Calculated properties

Task: estimate the PET-OMat-S (machine-learned potential) result for Ga$_6$AlSb$_7$ (gallium aluminum antimonide) (space group I$\bar{4}$m2).
Answer: elastic modulus C$_{44}$ 37.51 GPa, ν$_H$ 0.236, Vickers hardness H$_V$ from an empirical formula 4.471 GPa, longitudinal acoustic velocity (polycrystalline average) 4.088 km s⁻¹, polycrystalline transverse sound velocity 2.404 km s⁻¹ and Θ$_D$ (elastic) 255.2 K